Ni at the [1̄11] Σ13 (431) symmetric tilt grain boundary in fcc Cu, areal solute density 1/0.98 nm⁻² | r²SCAN (remark: only its sign was checked against measurements) | free-surface minus interface segregation energy per solute atom (Rice-Wang, negative = embrittling), with the most stable site on either fracture surface: -0.01 eV | change in work of separation per area, solute in the most favourable surface site on either side of the fracture: 0.00 J m⁻²